DFT results

- charge-compensated La-doped tetragonal Hf0.5Zr0.5O2 (P42/nmc) with La on 12.5% of cation sites and vacancies on 3.12% of O sites, epitaxially strained to the (001) plane of the polar phase at 0% biaxial strain, in its own lowest-energy orientation, single Hf14Zr14La4O62 SQS: LDA (remark: the same calculation in r2SCAN+rVV10 missed its lab check; the tetragonal cell is distorted, and is tetragonal only on average) mean static permittivity (at fixed strain) 33.4, static permittivity normal to the film (at fixed strain, with its fourfold axis in the film's plane) 32.0, lowest principal static permittivity (at fixed strain) 29.9, middle principal static permittivity (at fixed strain) 32.4, highest principal static permittivity (at fixed strain) 37.8
- the gas-phase ion-pair formation e⁻ + PF2Cl → PF2⁺ + Cl⁻ + e⁻: r²SCAN-D4//ωB97X-D3(BJ) (remark: not checked against measurements) thermochemical threshold energy at 0 K 9.14 eV
- HfO2:Er (Pca2₁, 6.25% cation-site substitution, 1.56% of O sites vacant for charge balance), (001)-oriented film at 0% biaxial strain, single Hf30Er2O63 special quasirandom structure: GGA-PBEsol (remark: not checked against measurements) mean static permittivity (at fixed strain) 22.2, static permittivity normal to the film (at fixed strain) 22.8, mean optical permittivity 5.07, static permittivity along the long axis a (at fixed strain) 19.8, static permittivity along b (at fixed strain) 24.0, static permittivity along the polar axis c (at fixed strain) 22.8
- m-ZrO2, Hf_Zr–O_i complex, q = +2, point group C1: HSE06 at r²SCAN's lattice mean distance from O to 2 O neighbours (for the defect's O) 1.432 Å
- amorphous Si3N4 with 4.3 NH2 and 4.3 NH per nm², reaction N-H* + Ru(EtCp)2 → N-Ru(EtCp)* + EtCpH (Ru(EtCp)2 = bis(ethylcyclopentadienyl)ruthenium) at a full inhibitor layer of butanoic acid (bound by nPrCOOH + NH2* → C4H7O2* + NH3; 4.3 per nm²), less one molecule per cell,, 1.16 nm² cell: HSE06-D3(BJ)//r²SCAN+rVV10 (remark: not checked against measurements; an unconfirmed saddle; its edge-sharing tetrahedra may be unusually reactive; one patch of a glass that a learned potential made; the slab has a lower form) transition-state energy (relative to the separated reactants) 3.52 eV, activation barrier (from the adsorbed state) 4.30 eV, shift of the transition-state energy by the inhibitor (inhibited less uninhibited surface, each at its best site) 1.85 eV
- gaseous IrCp(PF3), name: (cyclopentadienyl)(trifluorophosphine)iridium: PBE0-D3(BJ)//ωB97X-D3(BJ) (remark: not checked against measurements; a ground state's spin is unsure) vertical ionization energy 7.23 eV, adiabatic ionization energy 6.88 eV, vertical electron affinity 1.29 eV, adiabatic electron affinity 1.73 eV
- zinc blende GeSi (F-43m), Sn_Ge, ordered cell, neutral defect density 1e20 cm⁻³: HSE06 (partly with r²SCAN force constants) + T-matrix and Boltzmann transport (remark: the same calculation in r2SCAN missed its lab check; the real, disordered material conducts heat much less well) lattice thermal conductivity at 300 K (with only the defect's mass change) 85.6 W/(m K), lattice thermal conductivity at 300 K (with only the defect's force-constant change) 117 W/(m K)
- (O2)_i in amorphous In–Ga–Zn–O (In:Ga:Zn = 1:1:4), at the edge of a void, settling at charge 0 as a triplet O2 molecule attached by a 2.44 Å O–Zn bond, the remaining O having zero metal coordination: DD-PBE0 (remark: a learned potential made the glass; not checked against measurements, and a related check on crystals missed; one site in one model) effective correlation energy U 0.73 eV
- gaseous ReO2F, name: fluorodioxorhenium: binary-encounter-Bethe (BEB) theory on Hartree-Fock orbitals with an ωB97M-V threshold (remark: not checked against measurements; Hartree-Fock's electronic state may differ from DFT's) total electron-impact ionization cross section at 100 eV 7.33 Å², total electron-impact ionization cross section at 200 eV 6.49 Å², total electron-impact ionization cross section at 500 eV 4.16 Å², total electron-impact ionization cross section at 1000 eV 2.62 Å²
- wurtzite GaN co-doped with Mg (8.33% of cation sites) and Si (8.33% of cation sites), fully relaxed, single Ga40Mg4Si4N48 SQS, single domain: r²SCAN+rVV10 clamped-ion piezoelectric constant e33 -0.79 C/m², internal-strain part of the piezoelectric constant e33 1.60 C/m², clamped-ion elastic constant C33 462 GPa
- cyclo[CH2CH2CH2CHCH] adsorbed on Al/Sc-terminated Al3Sc(111): r²SCAN+rVV10//rev-vdW-DF2 (remark: the same calculation in rev-vdW-DF2 missed its lab check on binding energies) harmonic free energy of adsorption at 10 Pa (200 °C) 0.37 eV, harmonic free energy of adsorption at 10 Pa (300 °C) 0.65 eV, harmonic free energy of adsorption at 10 Pa (400 °C) 0.92 eV
- rhombohedral YOF, C_O: r²SCAN with HSE06 band edges (remark: the host's gap may be too narrow) transition level above valence band (-1/-2) 4.29 eV, transition level below conduction band (-1/-2) 2.35 eV
- gas-phase dissociative ionization e⁻ + SiMe2(NHSiMe3) → SiMe2⁺ + NHSiMe3 + 2 e⁻: B2GP-PLYP-D3(BJ)//ωB97X-D3(BJ) (remark: not checked against measurements) thermochemical threshold energy at 0 K 11.45 eV
- reaction GeS2(g) → GeS(g) + S(g): r²SCAN-D4//ωB97X-D3(BJ) (remark: not checked against measurements) bond dissociation energy at 0 K 2.89 eV
- V–Pt pair (neutral atoms, isolated), lowest-energy electronic solution found: scalar-relativistic r²SCAN highest occupied orbital energy (0.3 Å apart) -5.53 eV, highest occupied orbital energy (0.35 Å apart) -5.13 eV, highest occupied orbital energy (0.4 Å apart) -3.18 eV, highest occupied orbital energy (0.45 Å apart) -3.27 eV, highest occupied orbital energy (0.5 Å apart) -3.42 eV, highest occupied orbital energy (0.6 Å apart) -3.75 eV
- isolated Mo adatom on Cu(100) with 25% Ir in the top layer: r²SCAN+rVV10 (remark: functionals disagree on its spin; the added element's arrangement is assumed) distance to the nearest Cu atom (at the easiest hop's saddle) 2.34 Å, height above the clean surface's outermost atom (at the easiest hop's saddle) 1.57 Å, Bader charge (at the easiest hop's saddle) 0.60 e, magnitude of its Hirshfeld spin moment (at the easiest hop's saddle) 2.90 μB
- aluminum oxide Al2O3 (R-3c), corundum lattice, balanced biaxial tensile strain parallel to (0001), unconstrained out of plane: r²SCAN (remark: past the first instability in r2SCAN) strain energy (at 21% biaxial strain) 929.3 meV/atom, strain energy (at 22% biaxial strain) 993.6 meV/atom
- solid Rh(C6H8)(C5H4Me) (C6H8 has SMILES C1=CCCC=C1), molecular solid, space group: P21/c, formula units per primitive cell: 4, packing: hypothetical, from the Ir analog: r²SCAN+rVV10//rev-vdW-DF2 (remark: the same calculation in rev-vdW-DF2 missed its lab check on differences between like compounds) static sublimation energy (no vibrations) 106.0 kJ/mol, sublimation enthalpy at 298 K (estimated as the static energy minus 2RT) 101.0 kJ/mol
- gaseous NiOF, name: fluorooxonickel: ωB97M-V//ωB97X-D3(BJ) (remark: not checked against measurements; the double hybrid and the other functionals disagree) vertical ionization energy 11.95 eV
- gaseous Ge(SiH3)⁻, triplet, anion of: (silyl)germanium: r²SCAN-D4//ωB97X-D3(BJ) (remark: the singlet is spin-contaminated, so the true gap is probably about twice this) electronic energy of the singlet relative to the triplet 0.20 eV
- layered hexagonal ZnO alloyed with Mg (66.7% of the cation sublattice), flat layers imposed, Mg32Zn16O48 SQS supercell, one configuration, coherent with wurtzite (0001) at +2% biaxial strain: r²SCAN (remark: not checked against measurements) energy relative to the wurtzite film 40.1 meV per formula unit
- elementary step HI* → H* + I* over the silicon-terminated (10-11) facet of hexagonal MoSi2: RPBE//rev-vdW-DF2 (remark: not checked against measurements; the surface itself rearranges) reaction energy (each species adsorbed separately) -1.40 eV
- the reaction Ru(dmpd)* → Ru(CH3C(CH2)CHC(CH2)CH2)* + H* on Ru(10-15), dmpd: 2,4-dimethylpentadienyl: optB88-vdW//rev-vdW-DF2 (remark: the same calculation in rev-vdW-DF2 missed its lab check) activation barrier from the adsorbed reactant 0.69 eV
- palladium arsenide Pd2As (Cmc2_1), after r2SCAN structural relaxation, unit cell with a < c < b: LAK + Boltzmann transport with a constant mean free path (remark: not checked against measurements) transverse orbital magnetoresistance Δρ/ρ (averaged over three axes, with field times mean free path at 100 T nm) 2.4 %, transverse orbital magnetoresistance Δρ/ρ (averaged over three axes, with field times mean free path at 1000 T nm) 80 %, longitudinal orbital magnetoresistance Δρ/ρ (averaged over three axes, with field times mean free path at 100 T nm) 1.1 %, longitudinal orbital magnetoresistance Δρ/ρ (averaged over three axes, with field times mean free path at 1000 T nm) 22 %